Within SevenNet-0+D3(BJ) (machine-learned potential), RbNaBi2O4 (C2) (remark: doubtful: it relaxed to a cell whose proportions differ from the given one's by over 8%) is found to have a bulk modulus of 28 GPa.